Calculations on monoclinic CrPSe$_3$ (C2/m) with Boltzmann equation in r²SCAN+rVV10 (remark: without scattering by spins) yield a lattice thermal conductivity anisotropy ratio κ$_{max}$/κ$_{min}$ at room temperature (BTE, r2SCAN) of 4.55, a vdW-corrected r2SCAN phonon thermal conductivity κ$_{ph}$ in the direction of poorest heat conduction at room temperature of 0.84 W/mK and an average κ$_L$ at room temperature (BTE, r2SCAN) of 2.82 W/mK.
With r2SCAN meta-GGA, we obtain for the monoclinic Cu$_2$ZnSiSe$_2$S$_2$(100) surface (C2) an ionization energy of 4.86 eV.
Calculations on rhombohedral InF$_3$ (indium fluoride) (R$\bar{3}$c) with HSE06 hybrid DFT yield a calculated band gap E$_g$ of 6.46 eV. In the lab, InF3 (R-3c) shows a band gap of 8.2 eV.
Calculations on monoclinic gadolinium niobate with HSE06, on the structure from r²SCAN, of the electrons alone, at long wavelengths yield a Δn (HSE06) of 0.103 and a HSE06 refractive index of 2.076.
Calculations on tetragonal Ag$_2$BeSnS$_4$ (I$\bar{4}$2m) with r2SCAN meta-GGA yield a ρ$_{calc}$ of 4.63 g/cm³, an energy above the convex hull of competing phases of 36 meV atom⁻¹ and a cohesive energy (E$_{coh}$) of 3.59 eV/atom.
Calculations on PrAgZn (Imm2) with r2SCAN meta-GGA yield a ρ$_{calc}$ of 7.70 g/cm³, an energy above the convex hull of competing phases of 2 meV atom⁻¹ and a DOS at E$_F$ of 0.72 per eV per atom.
Calculations on ruarsite (RuAsS) (P2$_1$/c) with AMSET (on r²SCAN's bands) yield an electron mobility in the photodiode of 58.1 cm² V⁻¹ s⁻¹ and a photodiode hole mobility μ$_h$ of 61.0 cm² V⁻¹ s⁻¹.
Calculations on orthorhombic Rb$_2$Au$_3$Sb$_4$ (Fmmm) with r2SCAN meta-GGA yield a ρ$_{calc}$ of 6.97 g/cm³, an energy above the convex hull of competing phases of 45 meV atom⁻¹, a cohesive energy (E$_{coh}$) of 2.76 eV/atom and a DOS at E$_F$ of 0.23 per eV per atom.
With r2SCAN meta-GGA, we obtain for rhombohedral Ho$_3$CrO$_6$ (R$\bar{3}$) a compression modulus of 169 GPa.
With HSE06 hybrid DFT, we obtain for tetragonal Ba$_3$Lu$_2$O$_6$ (I4/mmm) a formation enthalpy of -3.06 eV/atom.
With r²SCAN+rVV10, we obtain for the (112) surface of Cu2GeSe4 (I-42m) a surface energy γ of 0.59 J/m2.
With Boltzmann equation in r²SCAN, with Pb's mass set to 118.7, we obtain for tetragonal Mg$_2$PbSiP$_4$ (I$\bar{4}$) (temperature: 300, mass of: Pb, mass: 118.7) an off-diagonal share of the phonon thermal conductivity at room temperature from r2SCAN Boltzmann transport with one atomic species assigned a different mass of 0.70 %, a four-phonon scattering fraction for heat-carrying modes at room temperature from the Boltzmann transport equation with r2SCAN and an altered atomic mass for one element of 6.4 %, a phonon MFP at 50% κ$_L$ accumulation at room temperature from the r2SCAN BTE with the atomic mass of one element modified of 195.5 nm, a r2SCAN phonon thermal conductivity in the a direction at room temperature from Boltzmann transport theory with one element's mass artificially altered of 14.10 W/mK, a κ$_L$ along b at room temperature (r2SCAN, phonon BTE, modified mass for one element) of 14.10 W/mK and a κ$_{ph}$ ∥ c (300 K, phonon BTE, DFT-r2SCAN, modified mass for one element) of 13.40 W/mK.